Simulation summary

ordered Si0.5Ge0.5 (P-3m1, #164) was studied in DFT-PBEsol, where its energy relative to zinc blende equals 10.08 meV/atom.